Calculated properties

Formula & Case & Theory & Result \\
\hline
bare Cu(111) surface & Br atom (bonded to Zr, and to 2 Cu of the surface; one of 2 alike) of intact adsorbed ZrBr4, at a coverage of 1.14/nm² & r2SCAN+rVV10 & bond length Br-Zr 2.66 Å; bond length Br-Cu (to the surface) 2.79 Å; height above the adsorbate-free surface's top heavy atom 2.5 Å \\
hydroxylated α-cristobalite SiO$_2$(101) (single silanols, 4.9 OH/nm²) & Br atom (bonded to Zr; one of 4 alike) of intact adsorbed ZrBr4, at a coverage of 0.61/nm² & r2SCAN+rVV10 & bond length Br-Zr 2.54 Å; height above the adsorbate-free surface's top heavy atom 0.9 Å \\